Calculated properties

Crystal & Symmetry & Functional & ΔE$_{mix}$ vs. R3 Ga$_3$AlO$_6$ and R3 In$_3$AlO$_6$ [meV atom⁻¹] \\
\hline
ordered In$_{0.5}$GaAl$_{0.5}$O$_3$ & R3 & GGA-PBEsol & 16.42 \\